SrLaIn (Pnma) was studied in r2SCAN meta-GGA, where its magnetization M equals 0.00 Bohr magnetons per atom.
Fe1 Ge2 Mn3 (Ibam, orthorhombic) was studied in PBEsol+DMFT at 600 K with a fixed double counting, paramagnetic, where its paramagnetic DMFT band gap equals 0.0 eV, its largest DMFT instantaneous local moment m$_{inst}$ along the spin quantisation axis equals 3.54 Bohr magnetons and its maximum single-axis long-lived local moment of the paramagnetic phase from DMFT equals 3.34 Bohr magnetons.
Within r2SCAN meta-GGA, the (130) surface of SrCaMgP2 (Cmc21) is found to have a surface energy σ of 0.82 J m⁻².
Heusler LiNi$_{2}$Ge was studied in r2SCAN meta-GGA, where its cell volume per atom equals 11.1 Å³ per atom.